DFT (PBEsol) run on Cs₃PS₃ (R3m) finished: calculated direct band gap = 2.486 eV